Computed values

Calculations on MgSc2RuC (space group P4/mmm) with DFT-PBEsol yield a density of states within about 0.4 eV of the Fermi level of 0.427 states/eV per atom.
Calculations on the (110) surface of LaY4As5 (space group C2/m) (7.8 Å film) with DFT-PBEsol yield an electron affinity of 3.7 eV.
With GW (G₀W₀@HSE06), we obtain for SnGeS2Se2 (space group P3m1) (remark: doubtful) a calculated widest gap near the Fermi level of 0.999 eV and a calculated gap between filled and empty levels of 0.999 eV.
With DFT-r2SCAN, we obtain for a (11-20) slab of PbSnTe2 (space group R-3m) (11.2-Å-thick slab) an electron affinity of 4.3 eV.
With DFT-r2SCAN, we obtain for Cd2SeS (space group Pmc21) a hole mass (harmonic mean over directions) of 0.350 m_e.
Calculations on the (100) surface of Fe13Si2 (space group C2/m) (11.3 Å film) with DFT-PBEsol yield a mean distance to the nearest neighbour of 2.360 Å, a distance between the film's outermost nuclei of 10.62 Å and a shortest distance between two atoms of 2.268 Å.
Calculations on an Ag substitutional in ruthenium metal (dopant: Ag, 4.17%) with DFT (LDA) yield a density of states within about 0.4 eV of the Fermi level of 0.881 states/eV per atom.
Calculations on Co-site Ni in Heusler MnCo2Sn (1 of 16 replaced) with DFT-r2SCAN yield a density of states within about 0.4 eV of the Fermi level of 0.466 states/eV per atom, a net spin moment of the cell of 41.93 μB and a largest spin moment on one atom of 3.510 μB.
With TPSS, we obtain for WMoAs2Br2 (space group P3m1) a calculated widest gap near the Fermi level of 0.531 eV and a calculated gap between filled and empty levels of 0.531 eV.
With DFT-PBEsol, we obtain for SnSi (space group P2_1) a mean distance from Sn to its 4 nearest neighbours of 2.871 Å.
Calculations on H8N2IBr (space group P4mm) with HSE06+D3 (remark: doubtful: two programs disagree under rev-vdW-DF2) yield a lattice constant c of 4.334 Å.
With DFT-r2SCAN, we obtain for the (010) surface of SrLaIr2Ge4 (space group Amm2) (8.8 Å film) a calculated band gap of 0.0 eV.
Calculations on B-site Ga in SrIr2B2 (space group Fddd) (1 of 12 replaced) with PET-OMat-S (machine-learned potential) yield a substitution energy of 0.8 eV.
With DFT-r2SCAN, we obtain for P substituting for Te (site 2 of 2) in Sn2AsTe (space group P-3m1) (1 in 9) a substitution energy of 0.7 eV.
Calculations on a (110) surface slab of HfCu2In (roughly 9 Å in thickness, outermost Cu sites occupied by Co) with DFT-PBEsol yield a mean distance to the nearest neighbour of 2.574 Å, a height between the outermost atoms of 7.144 Å and a distance from a replaced site to the nearest atom of the rest of the film of 2.448 Å.
With DFT-r2SCAN, we obtain for a (010) slab of LaIrIn2 (space group Cmcm) (10.2-Å-thick slab) a work function of 3.2 eV.
With DFT-r2SCAN, we obtain for CaPtIn6 (space group P4/mmm) a density of 7.553 g/cm³, a mean distance to the nearest neighbour of 2.871 Å and a mean distance from Pt to its 8 nearest neighbours of 2.787 Å.
With DFT-r2SCAN, we obtain for Hf-site W (14-fold site) in Hf4O (space group C2/c) (1 of 24 replaced) a substitution energy of 2.1 eV.
With HSE03, we obtain for the (100) surface of Pb4SnTe5 (space group I4/mmm) (9.1 Å film) a calculated smallest direct gap of 1.019 eV. Measurements on Pb0.8Sn0.2Te (alloy, Fm-3m) find a band gap of 0.21 eV (300 K, p-type, electrolyte contact, near-surface region, capacitance-voltage extrapolation).
With r2SCAN+rVV10, we obtain for a (101) slab of Ba2Cu3BiO6 (space group P4/mmm) (7.3-Å-thick slab) a surface energy of 1.0 J/m2.
Calculations on a (100) slab of KSnH (space group Ama2) (7.0-Å-thick slab) with sX-LDA yield an ionization energy of 2.9 eV.
Calculations on a neutral vacant Hf site (14-fold site) in Hf3InN (space group Cmcm) (periodic cell with 30 atoms) with DFT-r2SCAN yield a density of states within about 0.4 eV of the Fermi level of 0.479 states/eV per atom.
Calculations on a (10-10) slab of UHg2 (space group P6/mmm) (4.4-Å-thick slab) with DFT-PBEsol yield a net moment of 1.3 μB/atom.
Calculations on a neutral Ca vacancy (site 3 of 3) in SrCa5Zn6 (space group C2/m) (36-atom cell) with DFT-r2SCAN yield a mean outward shift of the defect site's first shell of neighbours of -0.780 Å and a largest shift of a host atom of 0.976 Å.